{"compound": "N on O's site near the interface of amorphous SiO2 on amorphous InGaZnO4", "system": "2.5 Å into the amorphous InGaZnO4 from interface 1, at a site bonded to 1 Ga + 1 In + 1 Zn", "method": "DFT-r2SCAN", "remark": "one site in one model; shallow levels aren't counted; includes a wider rearrangement of the stack; a more oxidized form may be more stable; its depth differs with its charge", "q(EF = E_VBM), a-InGaZnO4 [e]": 5, "stable charge state with the Fermi level at the conduction band minimum of a-InGaZnO4 [e]": -1}